Within PBEsol on HSE06 geometries, a Co-on-La substitution (Co_La) in hexagonal lanthanum sesquioxide (charge -2, spin 1, about C1 symmetry, nucleus: La with 7 O at 2.38 to 2.76 Å, 4.78 Å from the atom with the most spin) (remark: hardly checked against measurements for such a metal; the isotropic part lacks core polarization) is found to have an isotropic HFCC for lanthanum-139 of 8.05 MHz and a lanthanum-139 axial hyperfine parameter b (with A∥ = a + 2b) of 1.48 MHz.